DFT results

formula	case	method	remark	result
α-Al$_{2}$O$_{3}$	vacancy-H pair ($\mathrm{Va_{O}}$–$\mathrm{H_{i}}$), charge -1, C1 symmetry, local vibrational mode: the 2nd highest of 3, a bend or wag of H across its bonds to Al and Al	r²SCAN	-	fraction of the mode's kinetic energy localized on the defect's H atom 0.91; fraction of the mode's kinetic energy on a nearby O atom 0.03; polar angle θ of the displacement relative to c (defect H) 60 degrees
carbon-depositing step COH* → OH* + C* on silicon-terminated NiSi$_{2}$(111)	-	RPBE//rev-vdW-DF2	-	reaction barrier measured from the adsorbed reactant 0.76 eV
α-cristobalite SiO$_{2}$(101) with a single-silanol density of 4.9 × 10^14 cm⁻²	etch step (*O)3Si(OH) + HF(g) + MeOH(g) → (*O)3SiF + CH3OH(g) + H2O(g) (HF replacing OH, with MeOH as the proton's relay), 1.63 nm² cell	ωB97M-V//r2SCAN+rVV10 with a CCSD(T) cluster correction	r2SCAN+rVV10 missed its lab check on barriers	intrinsic barrier from the adsorbed state 1.04 eV; transition-state energy relative to the separated reactants -0.24 eV; E$_{TS}$ − E$_{products}$(ads) 1.11 eV; overall barrier including desorption (largest rise from any state to a later one) 1.04 eV
single gas-phase pair of neutral Li and Y atoms	lowest electronic state found, relative to the separate atoms	scalar-relativistic Hartree-Fock	not checked against measurements	E$_{int}$ at R = 0.1 Å 8121.1 eV; E$_{int}$ at R = 0.125 Å 5624.0 eV; E$_{int}$ at R = 0.15 Å 4070.6 eV; E$_{int}$ at R = 0.2 Å 2355.5 eV; E$_{int}$ at R = 0.25 Å 1516.4 eV; E$_{int}$ at R = 0.3 Å 1052.2 eV
Ge-doped 4H-SiC (P6₃mc, 1.3×10²¹ cm⁻³, 2.78% of Si sites substituted)	periodic array of neutral dopants, site beside 4 C (hexagonal), at the undoped r2SCAN lattice, site symmetry 3m, no spin-orbit coupling	TASK on r2SCAN geometries	the same calculation in HSE06 missed its lab check; another form is close in energy, and other methods may prefer it	theoretical dopant-induced band-gap change ΔE$_{g}$ between host-derived band edges 0.013 eV
amorphous InGaZnO4 of low density (5.24 g/cm³)	In atom (bonded to 5 O; 3.43 Å from the defect) at an O vacancy holding one H (charge -1; as H on metal; the missing O was bonded to 2 In and 1 Zn; nearest metals In at 1.6 Å, In at 1.8 Å, Zn at 2.2 Å, Zn at 2.6 Å and In at 3.4 Å)	LAK on r2SCAN geometries	such values missed their lab check, which had only other elements; a learned potential made the glass; metals trap two of the electrons, and in HSE06 such forms are almost never as stable as charge +1	quadrupole coupling constant C_Q of ¹¹⁵In 102 MHz
hydrogenated amorphous silicon carbonitride (SiCN:H) with 39% H (modelled as Si36N22C28H54)	reaction Si-H + H2O → Si-OH + H2 of one molecule with one Si-H bond, at one 1.5 Å bond picked for a low transition state, with the attacked Si bonded to 1 H, 1 N and 2 C, and the leaving H to 1 Si, at the transition state	r2SCAN+rVV10	the glass is a bond-switching model	imaginary frequency (rest of the glass fixed) 1108 cm^-1; d(Si–H) between the attacked and leaving atoms 1.81 angstrom; distance from the molecule-derived O to the attacked Si site 1.92 angstrom; r(O_mol···H_transferred) 1.16 angstrom; distance between the leaving H and the transferred H 1.07 angstrom
Si$_{0.5}$Ge$_{0.5}$(100)-(2×1), with one F on each dimer atom	etch step F2(g) → F (on a further Ge) + F (on a further Si), with the surface's Ge-Si parted (the first reaction of F2 near the Si-Ge back bond of (*Ge)SiF3; once the site has reacted with 2 F2), at a site where one Ge atom starts bonded to Si at 2.36, Ge at 2.43, Ge at 2.44, Ge at 2.45 Å, 1.22 nm² cell	r2SCAN+rVV10	not checked against measurements; one random arrangement of the alloy	initial-state adsorption energy E$_{ads}$ (negative values indicate binding) -0.16 eV; product energy with respect to the separated reactants -7.67 eV
F impurity at the Σ7 (321)[-111] symmetric tilt grain boundary of face-centered cubic Rh	most stable site, one solute atom per 0.81 nm²	r²SCAN	-	minimum F-Rh distance from the solute 2.26 angstrom; atoms-in-molecules (AIM) charge of the F solute atom -0.69 e; V$_{Vor}$(F solute) 14.6 Å3
the gas-phase dissociation ReO2Br⁻ → ReOBr + O⁻	-	ωB97M-V//ωB97X-D3(BJ)	not checked against measurements	ΔE of dissociation at 0 K 7.73 eV
excess Ca atom in a SiC:H dielectric with 42% H	Fermi level at mid-gap	DD-PBE0 on r2SCAN geometries	not checked against measurements; the glass is a bond-switching model; no lower charge was tried	lowest-energy charge state 0.00 e
gaseous Ir(NH2)2	name: diamidoiridium	binary-encounter-Bethe (BEB) theory on Hartree-Fock orbitals with an ωB97M-V threshold	not checked against measurements; Hartree-Fock's electronic state may differ from DFT's	total electron-impact ionization cross section at 10 eV 0.334 Å²; total electron-impact ionization cross section at 12 eV 1.01 Å²; total electron-impact ionization cross section at 15 eV 2.55 Å²; total electron-impact ionization cross section at 20 eV 4.94 Å²; total electron-impact ionization cross section at 30 eV 8.26 Å²; total electron-impact ionization cross section at 50 eV 10.9 Å²
gas-phase ion-pair process e⁻ + Rh(OAc)$_{3}$ → Rh(OAc)$_{2}$⁺ + OAc⁻ + e⁻	-	r2SCAN-D4//ωB97X-D3(BJ)	not checked against measurements; a ground state's spin is unsure	thermodynamic threshold (T = 0 K) 8.48 eV
Si–O bond cleavage in Si(OH)$_{2}$F-OSi(OH)$_{3}$ (a cluster model of SiO$_{2}$) by H$_{2}$PO$_{4}$⁻ in aqueous solution	3 further explicit waters, etchant at 1 mol/L, associative path	ωB97M-V/SMD//B3LYP-D4	this method missed its lab check; the change with temperature is unreliable	overall free-energy barrier ΔG‡ (80 °C, largest climb from the reactants or any earlier minimum) 50.6 kJ/mol; log10 of the reaction rate per bond in 1/s from the Eyring equation at 80 °C with 1 M etchant 5.4; overall free-energy barrier ΔG‡ (160 °C, largest climb from the reactants or any earlier minimum) 63.5 kJ/mol; log10 of the reaction rate per bond in 1/s from the Eyring equation at 160 °C with 1 M etchant 5.3
Mo(110) with half a monolayer of O adsorbed at three-fold hollows in a (2×1) pattern	surface Mo atom (bonded to 2 O and 10 Mo, and to F of the adsorbate; 1.2 Å below the adsorbate-free surface's top heavy atom; one of 2 alike) beside reacted MoF6 (split into F4Mo (on Mo and O) and 2 × F (on Mo)), coverage 0.89 per nm²	r2SCAN ΔSCF on r2SCAN+rVV10 geometries	its lab check passed, but had no case like this; other products may be lower	BE(Mo 3d5/2) relative to the Fermi edge with single-line experimental calibration 228.37 eV; E$_{B}$(Mo 3d5/2) − E$_{B}$(substrate Mo 3d5/2) 0.48 eV; Mo 3d5/2 XPS shift due to initial-state effects, measured from the substrate's own peak 0.59 eV; final-state (screening) contribution to the Mo 3d5/2 binding energy shift from the substrate line -0.11 eV
CH$_{3}$C(CH$_{2}$)OH on Ru(0001)	-	optB88-vdW//rev-vdW-DF2	the same calculation in rev-vdW-DF2 missed its lab check on binding energies	adsorption Gibbs free energy ΔG$_{ads}$(T, p) at T = 200 °C and p = 10 Pa, harmonic approximation -0.12 eV; adsorption Gibbs free energy ΔG$_{ads}$(T, p) at T = 300 °C and p = 10 Pa, harmonic approximation 0.16 eV; adsorption Gibbs free energy ΔG$_{ads}$(T, p) at T = 400 °C and p = 10 Pa, harmonic approximation 0.44 eV